formula, space group, case, method, remark, result
SrLaPSe, R3m, -, DFT-HSE06, -, volume 29 Å³ per atom
In2Pb, Fm-3m, -, PET-OMat-S (machine-learned potential), -, volume 34 Å³ per atom
SrMnSn3, Pm-3m, -, DFT-r2SCAN, not the ground state, magnetic moment 0.0 μ_B/atom
SiNiGe, #62, -, DFT-r2SCAN, -, volume 14 Å³ per atom
ZrK2Cs2Se4, #21, -, DFT-HSE06, -, theoretical density 2.725 g/cm^3; average nearest-neighbor distance 2.939 Å; a-axis length 7.627 Å; b-axis lattice constant 15.17 Å; cell parameter along the c axis 7.912 Å; mean K-site bond distance (CN = 4) 3.231 Å
MoNbSe4, #160, P = 1.5 GPa, r2SCAN+rVV10, -, volume 21 Å³ per atom
MgCaSrH6, #156, -, HSEsol, -, calculated band gap Eg 3.2 eV
MnTa2S2Se4, #156, without spin polarization, rev-vdW-DF2, -, a-axis length 3.347 Å; cell parameter along the c axis 18.96 Å; theoretical density 7.194 g/cm^3; average nearest-neighbor distance 2.502 Å